Simulation summary

We ran r2SCAN+D4 on Zn3CdMg2O6 [P3m1] (+2.4% (11-20) biaxial strain) and found that its mean electron mass is 0.27 electron masses.
We ran PBEsol on monoclinic ZrO2 [P21/c] (uniaxial strain ε = -1% along [001]) and found that its mean electron mass is 1.36 electron masses.
When CaB2SnO6 [R-3] (at p = 4 GPa) is calculated with AM05, the mean electron mass is 0.76 electron masses.
When ZnPb2SSe2 [I-4m2] (same cell size and shape as Cd2ZnSSe2) is calculated with r²SCAN, the mean electron mass is 0.39 electron masses.
We ran PBE on orthorhombic CaBr2 (uniaxial strain ε = +1% along [010]) and found that its mean electron mass is 0.80 electron masses.
When Ti2CaBaO6 [Pm] (at p = 8 GPa) is calculated with PW91, the mean electron mass is 0.61 electron masses.
When PbGeSeS3 [P1] is calculated with optB86b-vdW (remark: doubtful), the mean electron mass is 0.21 electron masses.
We ran PBE+D3(BJ) on AlGa2PAs2 [C2] and found that its mean electron mass is 0.10 electron masses.
When WO3 [P4/nmm] (uniaxial strain ε = +0.75% along [001]) is calculated with PW91 (remark: doubtful), the mean electron mass is 0.24 electron masses. Measurements on unstrained WO3 (P21/c) find an electron mass of 0.9 m_e (298 K, approximate value).
When Sc2InBN4 [Cm] is calculated with RPBE, the mean electron mass is 0.20 electron masses.
We ran PBE on B3AsSb2 [P3m1] and found that its mean electron mass is 0.34 electron masses.
We ran LDA on ScGe2SbTe5 [P3m1] and found that its mean electron mass is 0.31 electron masses.